Ge dangling-bond centre with two Ge and one Si neighbours near the interface of SiO2 and relaxed Si0.25Ge0.75(001), 0.5 Å into the Si0.25Ge0.75 from interface 2, total charge 0, reaction: Ge• + HCl → Ge-Cl + H / r2SCAN+rVV10 (remark: one path at one site in one model; not checked against measurements) / formation energy of the initial state from the neutral dangling bond and gas-phase HCl -0.36 eV / energy of the final state with respect to the neutral dangling bond plus free HCl 0.79 eV / reaction energy from isolated reactants to isolated products 0.92 eV
reaction vtms* → Si(CH3)3* + CH2CH* on Al/Cu-terminated θ-CuAl2(101), vtms: vinyltrimethylsilane, SiC5H12 / RPBE//rev-vdW-DF2 (remark: not checked against measurements) / reaction energy with each species adsorbed separately 0.03 eV
acetic acid adsorbed on fluorinated α-Al2O3(0001), with 5.1 terminal F and 5.1 bridging F per nm², coverage 0.73 per nm², intact / r2SCAN+rVV10 (remark: a bond of the surface opens) / substrate deformation energy E_def,sub 1.10 eV / adsorbate preparation energy 0.21 eV / adsorbate-surface interaction energy E_int at the adsorbed geometry -3.24 eV / E_ads,nl (nonlocal dispersion part of the adsorption energy) -0.26 eV
Sn diffusion along the fcc Rh Σ3[1-10](112) STGB / r2SCAN (remark: this method missed its lab check) / Em of the substitutional Sn–Rh vacancy pair along [1-10] 1.36 eV / Em of the substitutional Sn–Rh vacancy pair along [11-1] 1.50 eV / Em^[1-10] (Sn interstitial/interstitialcy) 0.91 eV / Em^[11-1] (Sn interstitial/interstitialcy) 1.06 eV